First-principles data

At the DFT-r2SCAN level, hexagonal In2Pu in P6/mmm (remark: not the ground state; doubtful: it relaxed to a cell whose proportions differ from the given one's by over 8%; without LO-TO splitting) shows a highest phonon wavenumber at q = 0 (without LO–TO splitting) of 161 cm-1.

According to MACE-MPA-0+D3(BJ) (machine-learned potential), tetragonal GdSbO4 in I41/a (remark: without LO-TO splitting) has a highest phonon wavenumber at q = 0 (without LO–TO splitting) of 702 cm-1.